Simulation summary

PBEsol predicts that Be₂STe (space group I4̄2d, #122) has a Debye temperature from elastic constants of 446.0 K.
SOGGA predicts that SnTiS₄ (space group P2/m, #10) (remark: doubtful: it includes the strain energy of another functional's geometry) has a ΔEf of -0.8 eV atom⁻¹.